Computed values

formula & case & functional & remark & core-level In 3d binding-energy shift (relative to its element's mean in the defect-free film) [eV] \\
\hline
amorphous InGaZnO4 quenched at 270 K/ps & In atom (neighbours O at 2.08, 2.09, 2.14, 2.17 and 2.24 Å; nearest metal Ga at 3.04 Å), defect-free, quenched sample 8 & r2SCAN ΔSCF & not checked against measurements; a learned potential made the glass & 0.55 \\